Calculated properties

* ordered Hg₀.₅Cd₀.₅S (Pna2₁, No. 33): r2SCAN+rVV10 second-order elastic constant C44 12.4 GPa, second-order elastic constant C55 12.2 GPa, second-order elastic constant C66 13.6 GPa
* C₈H₈N₄O₂S (Cc, No. 9): r2SCAN+rVV10 second-order elastic constant C44 4.8 GPa, second-order elastic constant C55 4.3 GPa, second-order elastic constant C66 7.1 GPa, second-order elastic constant C15 -3.1 GPa, second-order elastic constant C25 -2.3 GPa, second-order elastic constant C35 -3.6 GPa
* NiC2O4 (P21/c): r2SCAN+U second-order elastic constant C46 1.0 GPa
* Mg₈Au₂Ga (C2/m, No. 12): DFT (r2SCAN) second-order elastic constant C44 44.1 GPa, second-order elastic constant C55 17.0 GPa, second-order elastic constant C66 29.0 GPa, second-order elastic constant C15 -9.1 GPa, second-order elastic constant C25 1.7 GPa, second-order elastic constant C35 6.4 GPa
* Rh₂ZrSi (Cmcm, No. 63): DFT (r2SCAN) second-order elastic constant C44 59.0 GPa, second-order elastic constant C55 109 GPa, second-order elastic constant C66 99.3 GPa
* Mg₂In₂Bi (P1̄, No. 2): r2SCAN+rVV10 second-order elastic constant C45 0.2 GPa, second-order elastic constant C46 -0.3 GPa, second-order elastic constant C56 -8.0 GPa
* Ba₂Zn₃ (Immm, No. 71): DFT (r2SCAN) second-order elastic constant C11 71.2 GPa, second-order elastic constant C12 22.9 GPa, second-order elastic constant C13 8.8 GPa, second-order elastic constant C22 31.0 GPa, second-order elastic constant C23 18.8 GPa, second-order elastic constant C33 51.7 GPa
* La₂MgIn₈ (P4/mmm, No. 123): DFT (r2SCAN) second-order elastic constant C11 81.8 GPa, second-order elastic constant C12 24.5 GPa, second-order elastic constant C13 39.7 GPa, second-order elastic constant C33 80.9 GPa, second-order elastic constant C44 29.8 GPa, second-order elastic constant C66 21.0 GPa
* Sc₃RhAl₃Ge₂ (P6̄2m, No. 189): DFT (r2SCAN) second-order elastic constant C11 206 GPa, second-order elastic constant C12 56.0 GPa, second-order elastic constant C13 70.9 GPa, second-order elastic constant C33 212 GPa, second-order elastic constant C44 102 GPa
* AgCN₄H₄ (P1̄, No. 2): r2SCAN+rVV10 second-order elastic constant C24 -1.3 GPa, second-order elastic constant C25 -2.4 GPa, second-order elastic constant C26 2.8 GPa, second-order elastic constant C34 1.2 GPa, second-order elastic constant C35 0.6 GPa, second-order elastic constant C36 -0.4 GPa
* Sr₂In₃ (Fdd2, No. 43): DFT (r2SCAN) second-order elastic constant C11 58.2 GPa, second-order elastic constant C12 29.8 GPa, second-order elastic constant C13 16.5 GPa, second-order elastic constant C22 55.3 GPa, second-order elastic constant C23 23.2 GPa, second-order elastic constant C33 64.4 GPa
* ordered SrSe₀.₅S₀.₅ (R3̄m, No. 166): r2SCAN+rVV10 second-order elastic constant C11 92.1 GPa, second-order elastic constant C12 25.2 GPa, second-order elastic constant C13 33.7 GPa, second-order elastic constant C33 83.7 GPa, second-order elastic constant C44 42.2 GPa, second-order elastic constant C14 12.0 GPa
* Bi₂₅GaO₃₉ (P1, No. 1): DFT (r2SCAN) second-order elastic constant C24 1.4 GPa, second-order elastic constant C25 1.5 GPa, second-order elastic constant C26 13.6 GPa, second-order elastic constant C34 4.6 GPa, second-order elastic constant C35 0.2 GPa, second-order elastic constant C36 -6.1 GPa
* Ni₂Pd₄P₃ (Amm2, No. 38): DFT (r2SCAN) second-order elastic constant C44 46.3 GPa, second-order elastic constant C55 9.1 GPa, second-order elastic constant C66 39.9 GPa
* SrSn₄(PO₄)₆ (R3̄, No. 148): DFT (r2SCAN) second-order elastic constant C11 115 GPa, second-order elastic constant C12 17.0 GPa, second-order elastic constant C13 57.3 GPa, second-order elastic constant C33 175 GPa, second-order elastic constant C44 64.0 GPa, second-order elastic constant C14 -9.9 GPa
* Zr₁₀BSb₆ (P3̄1m, No. 162): DFT (r2SCAN) second-order elastic constant C11 229 GPa, second-order elastic constant C12 94.2 GPa, second-order elastic constant C13 61.0 GPa, second-order elastic constant C33 211 GPa, second-order elastic constant C44 55.9 GPa, second-order elastic constant C15 18.1 GPa
* LaZr9O20 (P1): DFT (r2SCAN) second-order elastic constant C11 269 GPa, second-order elastic constant C12 146 GPa, second-order elastic constant C13 157 GPa, second-order elastic constant C22 358 GPa, second-order elastic constant C23 137 GPa, second-order elastic constant C33 329 GPa
* CaFe₂(SeO₃)₄ (P1, No. 1): r2SCAN+U second-order elastic constant C44 35.2 GPa, second-order elastic constant C55 27.1 GPa, second-order elastic constant C66 34.5 GPa, second-order elastic constant C14 5.1 GPa, second-order elastic constant C15 1.4 GPa, second-order elastic constant C16 -6.1 GPa
* ScRhPtAu (Pmmm, No. 47): DFT (r2SCAN) second-order elastic constant C11 275 GPa, second-order elastic constant C12 148 GPa, second-order elastic constant C13 149 GPa, second-order elastic constant C22 265 GPa, second-order elastic constant C23 145 GPa, second-order elastic constant C33 269 GPa
* MgIrIn2 (Cmcm): DFT (r2SCAN) second-order elastic constant C11 99.0 GPa, second-order elastic constant C12 82.0 GPa, second-order elastic constant C13 86.4 GPa, second-order elastic constant C22 119 GPa, second-order elastic constant C23 75.7 GPa, second-order elastic constant C33 141 GPa
* C17H14CoN2O4 (P-1): r2SCAN+rVV10 second-order elastic constant C24 -2.3 GPa, second-order elastic constant C25 0.2 GPa, second-order elastic constant C26 -0.5 GPa, second-order elastic constant C34 -3.7 GPa, second-order elastic constant C35 0.3 GPa, second-order elastic constant C36 -1.5 GPa
* ZnV₂O₆ (P3̄1m, No. 162): DFT (r2SCAN) second-order elastic constant C11 346 GPa, second-order elastic constant C12 158 GPa, second-order elastic constant C13 87.6 GPa, second-order elastic constant C33 204 GPa, second-order elastic constant C44 49.0 GPa, second-order elastic constant C15 -5.0 GPa
* Ba₂PdCu₃ (Fmmm, No. 69): DFT (r2SCAN) second-order elastic constant C44 23.1 GPa, second-order elastic constant C55 21.2 GPa, second-order elastic constant C66 23.1 GPa
* Ag₂SnTe₂S (Cmc2₁, No. 36): r2SCAN+rVV10 second-order elastic constant C11 57.8 GPa, second-order elastic constant C12 40.9 GPa, second-order elastic constant C13 35.4 GPa, second-order elastic constant C22 63.4 GPa, second-order elastic constant C23 33.3 GPa, second-order elastic constant C33 77.5 GPa